First-principles data

r2SCAN gives orthorhombic Nb$_{6}$Ag$_{3}$Hg in Amm2 a formation energy of 0.09 eV/atom. r2SCAN gives NaZnAsO4 in I-4 a formation energy of -1.70 eV/atom. r²SCAN+D3(BJ) gives monoclinic YBiO$_{4}$ in C2/c a formation energy of -2.26 eV/atom. PET-OMat-S (machine-learned potential) predicts that orthorhombic Sr$_{2}$BaCa$_{3}$N$_{2}$Sb$_{2}$ in Fmmm has a formation energy of -0.96 eV/atom. PET-OMat-S (machine-learned potential) gives Au3Zn7Cu in Cm a formation energy of -0.17 eV/atom. PBEsol predicts that rhombohedral K$_{3}$LaBr$_{6}$ in R$\bar{3}$ has a formation energy of -1.97 eV/atom. MACE-MPA-0 (machine-learned potential) predicts that tetragonal Sr$_{2}$CuO$_{2}$ClBr in I4mm has a formation energy of -2.15 eV/atom. PBEsol gives tetragonal Zr$_{2}$Co$_{2}$Cu in P4/mbm a formation energy of -0.24 eV/atom. r²SCAN+rVV10 predicts that tetragonal Ta$_{2}$Nb$_{2}$Ru in I4/mmm has a formation energy of -0.25 eV/atom. PBEsol predicts that tetragonal Cs$_{2}$RuO$_{2}$Cl$_{4}$ in I4/mmm has a formation energy of -1.33 eV/atom. r2SCAN gives monoclinic LaAuS$_{2}$ in C2/m a formation energy of -1.56 eV/atom. LDA gives hexagonal Nb$_{2}$MoVS$_{8}$ in P$\bar{6}$m2 (remark: doubtful: it includes the strain energy of another functional's geometry) a formation energy of -1.23 eV/atom. PET-OMat-S (machine-learned potential) predicts that rhombohedral Nb$_{3}$WC$_{4}$ in R$\bar{3}$m has a formation energy of -0.33 eV/atom. BEEF-vdW predicts that orthorhombic Ti$_{3}$Mn$_{5}$In in Imm2 (remark: doubtful: it includes the strain energy of another functional's geometry) has a formation energy of -0.02 eV/atom. PBEsol gives tetragonal PdPtGe in I$\bar{4}$m2 a formation energy of -0.45 eV/atom. HSE06 gives an isolated sheet of orthorhombic ZrSnS$_{4}$ in Pmn2$_{1}$ (1 layer) (remark: doubtful: it includes the strain energy of another functional's geometry) a formation energy of -1.01 eV/atom. LDA predicts that tetragonal LaAuGa$_{6}$ in P4/mmm (remark: doubtful: it includes the strain energy of another functional's geometry) has a formation energy of -0.46 eV/atom. SOGGA predicts that Sn3TeSe3 in P21/m (remark: doubtful: it includes the strain energy of another functional's geometry) has a formation energy of -0.31 eV/atom. PBEsol gives trigonal Sc$_{3}$Ru$_{2}$Ir in P$\bar{3}$m1 a formation energy of -0.70 eV/atom. HSE06 gives hexagonal FeCo$_{4}$Pt in P6/mmm (remark: doubtful: it includes the strain energy of another functional's geometry) a formation energy of -0.19 eV/atom. PBEsol predicts that BaPd4B in Pnma has a formation energy of -0.51 eV/atom. SCAN+rVV10 gives tetragonal KMnSb in P4/nmm (remark: not the ground state; doubtful: it includes the strain energy of another functional's geometry) a formation energy of -0.35 eV/atom. PET-OMat-S (machine-learned potential) gives orthorhombic Y$_{4}$Zr$_{4}$BiSb$_{3}$ in Amm2 a formation energy of -0.76 eV/atom. r²SCAN+D3(BJ) predicts that trigonal SrBiAsS$_{6}$ in P312 has a formation energy of -0.44 eV/atom.